r²SCAN+rVV10//rev-vdW-DF2 run on cyclo[C(CHCH3)CCHCHCH]_ad + O_ad → cyclo[C(CHCH2)CCHCHCH]_ad + OH_ad on the (10-15) surface of Ru (remark: the same calculation in rev-vdW-DF2 missed its lab check) finished: activation barrier from the separately adsorbed reactants = 0.89 eV
rev-vdW-DF2 run on elementary step MoO2F2* + B* ⟶ MoO2F* + BF* on B-precovered Mo(110) at 23.2 B per nm², A = 1.12 nm² (remark: this method missed its lab check on clean surfaces' barriers) finished: activation barrier from the separately adsorbed reactants = 0.50 eV